Computed values

We ran r²SCAN+rVV10 on the band of the twist of CH2 bonded to C and O (one mode per cell) at the reacting site after the step O-H* + SiMe3(OEt) → O-SiMe2(OEt)* + CH4 on a-SiO2 (4.1 OH/nm²) (simulation cell of 1.5 nm²) (remark: not checked against measurements; one small patch, and a learned potential made the glass; the product may have lower forms) and found that its IR band intensity per simulation cell (electric field along the surface normal) is 2.4 km/mol.